Simulation summary

A Ga atom (bonded to 4 O; 2.90 Å from the defect) at an O vacancy (charge +2; the missing O was bonded to 1 Ga and 2 Zn; nearest metals Zn at 2.6 Å, Zn at 2.8 Å, Zn at 2.9 Å, Ga at 2.9 Å and Ga at 3.5 Å) in amorphous InGaZnO4 was studied in HSE06 on r²SCAN geometries (remark: such values missed their lab check; a learned potential made the glass), where its quadrupole interaction constant C_Q of the ⁷¹Ga nucleus equals -35.3 MHz.

Si on O's site in cubic Y2O3 in Ia-3 was studied in HSE06 (remark: the host's gap may be too narrow), where its (4+/3+) thermodynamic transition level above the valence band edge equals 3.32 eV, its (4+/3+) thermodynamic transition level below the conduction band edge equals 2.33 eV, its (0/2−) thermodynamic transition level above the valence band edge equals 4.85 eV and its (0/2−) thermodynamic transition level below the conduction band edge equals 0.80 eV.

the reaction NiSi(s) + SiH4(g) → NiSi2(s) + 2 H2(g) was studied in rev-vdW-DF2 (remark: not checked against measurements), where its reaction energy (electronic) equals -0.23 eV, its Gibbs free energy change at 200 °C for gaseous reactants and products each at 1 bar equals -0.75 eV, its Gibbs free energy change at 300 °C for gaseous reactants and products each at 1 bar equals -0.85 eV and its Gibbs free energy change at 400 °C for gaseous reactants and products each at 1 bar equals -0.95 eV.

the aqueous conversion of [In(C7H5O2)(H2O)5]²⁺ (octahedral, singlet, ligand bound by 1 carboxyl O) to [In(C7H5O2)(H2O)6]²⁺ (pentagonal bipyramidal, singlet, ligand bound by 1 carboxyl O) (balanced by liquid water; ligand, in any protonation state: benzoate) was studied in LC-ωPBE-D3(BJ)/SMD//B3LYP-D4 with no outer waters (remark: not checked against measurements), where its standard Gibbs energy change at 25 °C equals 29.3 kJ mol⁻¹.

AlMeCl2 adsorbed on Ru(0001), with a quarter layer of O in hcp hollows (2×2) (coverage 0.99 per nm², intact) was studied in vdW-DF2 (remark: not checked against measurements; counts from the monomer, though the vapour can be largely dimers), where its adsorbate binding energy E_b (more negative = stronger binding) equals -1.85 eV.

Within DD-RSH-CAM, silver on the silicon site (Ag_Si) in 4H-silicon carbide (site 2b, first coordination shell 4 × C, average site–C distance 1.89 Å) is found to have a minimum Ag–C interatomic distance in charge state -1 of 2.13 angstrom, an Ag dopant offset from the lattice site at q = -1 of 0.04 angstrom, a minimum Ag–C interatomic distance in charge state -2 of 2.15 angstrom and an Ag dopant offset from the lattice site at q = -2 of 0.01 angstrom.

Mo(CO)6 adsorbed on a full inhibitor layer of trimethoxy(phenyl)silane (bound by SiPh(OMe)3 + H* → SiC8H11O2* + CH4O; 2.1 per nm²) on amorphous SiO2 with 4.1 OH per nm² (1.45 nm² cell, gas at 10 Pa) was studied in transition-state theory on ωB97M-V//r²SCAN+rVV10 (remark: not checked against measurements; one patch of a glass that a learned potential made; the slab has a lower form; with estimated vibrations), where its log10 of the equilibrium site occupancy (fraction of sites) by the intact molecule at 250 °C, neglecting reactions equals -7.0.

One H2O molecule in amorphous La2O3 (at one cell's lowest site, centred 2.48 Å from the nearest atom of the undisturbed glass, closest contact H to O 1.47 Å) was studied in r²SCAN on r²SCAN+rVV10 geometries (remark: not checked against measurements; a learned potential made the glass; for the intact gas, which may also react with the glass; a structure isn't fully relaxed), where its solution energy (relative to the free gas, negative if bound) equals -1.02 eV.

the gas-phase ion-pair formation e⁻ + SnMe2F → SnMeF⁺ + CH3⁻ + e⁻ was studied in B2GP-PLYP-D3(BJ)//ωB97X-D3(BJ) (remark: not checked against measurements), where its 0 K thermochemical threshold energy equals 9.91 eV.

H2S on a (2×1)-O overlayer at threefold hollows on Mo(110), θ_O = 1/2 ML (adsorbed without dissociation, 0.89/nm²) was studied in rev-vdW-DF2 (remark: not checked against measurements; at best metastable, as a reacted form is lower in r2SCAN+rVV10), where its adsorbate binding energy E_b (more negative = stronger binding) equals -0.74 eV.

RP-phase Ba2TiO4 ((001) film at 0% biaxial strain, space group Fmm2) was studied in HSE06 on r²SCAN+rVV10 geometries (remark: not checked against measurements), where its calculated bandgap energy equals 3.52 eV.

H trapped at a vacancy of Hf in HfN in Fm-3m (H next to 1 N) was studied in r²SCAN+rVV10 on rescaled r²SCAN geometries (remark: not checked against measurements), where its ZPE-uncorrected E_bind(H_i–vacancy) with attraction taken as positive equals 0.26 eV and its trapping energy of interstitial hydrogen at the vacancy (positive if trapping is favourable, including r2SCAN zero-point energy) equals 0.26 eV.